Calculated properties

r2SCAN+rVV10 predicts that a freestanding (100)-oriented nonpolar Pbcn ZrO$_2$ thin film with a thickness of 6 cation layers (indexed on a 5.0 × 5.6 × 5.2 Å cell, with 2 H2O taken up on each face per 29 Å² cell) (remark: not checked against measurements) has a bulk energy difference ΔE, parent phase minus monoclinic (P21/c) phase of 142.5 meV per cation.